DFT results

Q: What does the study of adsorption in HSE06+D4 (starting from r2SCAN's structures) give for the (111) facet of Cu3Ge (Pm-3m, no. 221)?
A: The energy of adsorption of sulfur from D4-corrected HSE06 is -0.90 eV.